When Gd2NBr2 [R-3m] is calculated with r2SCAN+rVV10, the volume is 23 Å³/atom.